Q: What does MS2 give for a 2D sheet of Sn2BiNbO6 [R3] (2 layers)?
A: The electron effective mass is 1.40 electron masses.

Q: What does PBE+D3(BJ) give for SnGeSb4Te8 [Cm]?
A: The lattice constant a is 27.33 Å, the lattice constant b is 4.276 Å, the lattice constant c is 7.416 Å, the density is 6.540 g/cm³, the mean distance to the nearest neighbour is 2.976 Å and the β of the conventional cell is 95.30 °.

Task: estimate the GGA-PBE result for α-CuInSe2.
Answer: lattice constant a 5.872 Å and lattice constant c 11.82 Å
Experiment gives it a = 5.789, c = 11.612 Å (chalcopyrite, 298 K).

Task: estimate the GGA-PBE result for Ni2B (101) [I4/mcm] (8.0 Å film).
Answer: density of states within about 0.2 eV of the Fermi level 0.616 states/eV per atom